orthorhombic CaNi<sub>2</sub>In<sub>5</sub> (#71); r2SCAN meta-GGA; reflectance (450 nm): 59 %; reflectance (550 nm): 54 %; reflectance (633 nm): 58 %; reflectance (650 nm): 59 %
orthorhombic MgCoIr (#74); r2SCAN meta-GGA; reflectance (450 nm): 60 %; reflectance (550 nm): 62 %; reflectance (633 nm): 61 %; reflectance (650 nm): 61 %
Ca2Ir4InSn3 (P-4m2); r2SCAN meta-GGA; reflectance (450 nm): 50 %; reflectance (550 nm): 57 %; reflectance (633 nm): 57 %; reflectance (650 nm): 58 %
orthorhombic YIrGe (#62); r2SCAN meta-GGA; reflectance (450 nm): 41 %; reflectance (550 nm): 43 %; reflectance (633 nm): 41 %; reflectance (650 nm): 42 %
tetragonal LaZnIn<sub>3</sub> (#119); r2SCAN meta-GGA; reflectance (450 nm): 61 %; reflectance (550 nm): 60 %; reflectance (633 nm): 62 %; reflectance (650 nm): 61 %
orthorhombic Sr<sub>3</sub>Rh<sub>2</sub>Ga<sub>9</sub> (#71); r2SCAN meta-GGA; reflectance (450 nm): 51 %; reflectance (550 nm): 53 %; reflectance (633 nm): 56 %; reflectance (650 nm): 56 %
Ca2Ag5Zn5 (Pmmm); r2SCAN meta-GGA; reflectance (450 nm): 66 %; reflectance (550 nm): 76 %; reflectance (633 nm): 79 %; reflectance (650 nm): 80 %
tetragonal MnRh<sub>5</sub>Al<sub>4</sub> (#123); r2SCAN meta-GGA; reflectance (450 nm): 46 %; reflectance (550 nm): 51 %; reflectance (633 nm): 53 %; reflectance (650 nm): 53 %